Within r2SCAN, Ag3Cu3Pt (space group #63) is found to have an energy of mixing from Ag3Cu4 and Ag3Pt4 in the I4/mmm structure of -69.95 meV/atom.